Compound  Space group  Theory  Volume [Å³/atom]
SnC2Si5  Amm2  PBEsol  15.7